DFT results

WTiMo2Te8 (Pm), +4.5% (010) biaxial strain | PBE+D3(BJ) | mean atomic volume: 25.6 Å³/atom
LiRhPdBi (F-43m) | DFT (PBE) | mean atomic volume: 16.8 Å³/atom